Task: estimate the HSE06+D3 result for Na1 P1 S2 (C2/c).
Answer: formation energy from the elements -0.8 eV/atom

When C1 O3 Pb1 (orthorhombic, Pnma) is measured, the formation enthalpy is -699.1 kJ/mol (298 K).
Task: estimate the HSE result for C1 O3 Pb1 (R-3c).
Answer: formation energy from the elements -1.4 eV/atom

Task: estimate the r²SCAN result for K1 Ni2 Sb2 (I4/mmm).
Answer: formation energy from the elements -0.3 eV/atom

Task: estimate the r²SCAN result for N2 Pr1 (I4/mmm).
Answer: formation energy from the elements -0.8 eV/atom

Task: estimate the r²SCAN result for TaW (Pm-3m).
Answer: formation energy from the elements -0.1 eV/atom

Task: estimate the r²SCAN result for CsZnI3 (P-1).
Answer: formation energy from the elements -1.2 eV/atom

Task: estimate the r²SCAN result for LaBi2Te2I5 (Pm).
Answer: formation energy from the elements -0.9 eV/atom

Task: estimate the r²SCAN result for Sc3 Tc1 (P4/mmm).
Answer: formation energy from the elements -0.1 eV/atom